Compound	Space group	System	Functional	Remark	Result
Ti3SiC2	P63/mmc, hexagonal	Co diffusion via vacancies, substituting for Si, as a complex with a vacant Si site	RPBE on r2SCAN geometries	-	magnetic moment of Co (at the transition state) 0.0 μB
Hf	P63/mmc, hexagonal	Co diffusion via vacancies, substituting for Hf, as a complex with a vacant Hf site	r2SCAN meta-GGA	-	magnetic moment of Co (in the lowest state) 1.65 μB; relaxation volume (in the lowest state) -17.5 Å³; shortest Co-Hf distance (in the lowest state) 2.74 Å
Ti2AlN	P63/mmc	Co migration by the vacancy mechanism, on Al's site, paired with a vacancy of Al	HSE06 on r2SCAN geometries	a hybrid on so coarse a k-mesh is unreliable in a metal	magnetic moment of Co (in the lowest state) 1.95 μB
TaSi2	P6222	Co on Ta's site	PBEsol on r2SCAN geometries	-	magnetic moment of Co 0.0 μB